{"formula": "tetragonal TbCuAs2", "sg": "P4/nmm", "xc": "r2SCAN", "density of states within about 0.2 eV of the Fermi level [states/eV per atom]": 1.222, "spin polarisation near the Fermi level [%]": -80.69, "largest spin moment on one atom [μB]": 5.992}
{"formula": "orthorhombic LaPdSi2", "sg": "Cmcm", "xc": "r2SCAN", "density of states within about 0.2 eV of the Fermi level [states/eV per atom]": 0.370}